Computed values

CH₃NH₂* → CH₃* + NH₂* on the Si-terminated HfSi(210) surface (b < c < a)
functional: rev-vdW-DF2
remark: this method missed its lab check
E_TS − E_IS, with the adsorbed reactant as initial state: 2.11 eV
transition-state energy relative to the gas-phase reactant: 0.62 eV